Ba2SrWO6 (space group C2/m), (010) surface, 9.0 Å film by r²SCAN => electron affinity (EA) 2.51 eV
Re2SSeTe2 (space group P-1), two-dimensional (2D) nanosheet, 1 layer by mBEEF => electron affinity (EA) 4.13 eV
Sn$_2$Pb$_3$Se$_5$, film with its surfaces parallel to the (010) planes, parent-cubic {100} orientation, thickness of about 9 Å, with replacement of the outermost tin by zinc by LDA => electron affinity (EA) 4.54 eV
HgCsBrI$_2$ (001) surface (space group P2$_1$/m, monoclinic), 8.2 Å thin film by r²SCAN => electron affinity (EA) 3.34 eV
Ga$_2$SiSe (110) surface (space group I-42d, tetragonal), 6.0 Å thin film by LDA => electron affinity (EA) 5.00 eV
cesium dibromoiodide (10-10) surface (space group R-3m, rhombohedral), 3.7 Å thin film by LDA (remark: doubtful: a label or description may not fit the structure that was computed) => electron affinity (EA) 4.02 eV
AlGaAsSb (11-20) surface (space group R3m, rhombohedral), 4.2 Å thin film by LDA => electron affinity (EA) 3.83 eV
Ga$_3$B$_2$NP$_4$ (11-20) surface (space group R3m, rhombohedral), 3.4 Å thin film by HSE06 => electron affinity (EA) 3.54 eV
PtSrO$_3$ (110) surface (space group Cmcm, orthorhombic), 12.2 Å thin film by HSE06 => electron affinity (EA) 3.82 eV
Ge$_6$SiC (11-20) surface (space group R3m, rhombohedral), 9.5 Å thin film by r²SCAN+SOC => electron affinity (EA) 4.69 eV
BaLi$_4$As$_2$ (11-20) surface (space group R-3m, rhombohedral), 11.1 Å thin film by mBEEF => electron affinity (EA) 2.50 eV
ZrSrPI (11-20) surface (space group R3m, rhombohedral), 4.0 Å thin film by HSE12 => electron affinity (EA) 2.41 eV
AuAsO$_4$ (100) surface (space group I-4, tetragonal), 9.0 Å thin film by r²SCAN => electron affinity (EA) 6.25 eV
barium titanate (001) surface (space group C2/m, monoclinic), 12.1 Å thin film by HISS+SOC => electron affinity (EA) 1.91 eV; vs measured: BaTiO3 (P4mm): electron affinity 3.82 eV
TiSc$_2$O$_5$ (010) surface (space group Cmcm, orthorhombic), 10.2 Å thin film by PBEsol => electron affinity (EA) 3.65 eV
GaInTe$_3$ (010) surface (space group Cc, monoclinic), 12.8 Å thin film by HSE12s => electron affinity (EA) 4.18 eV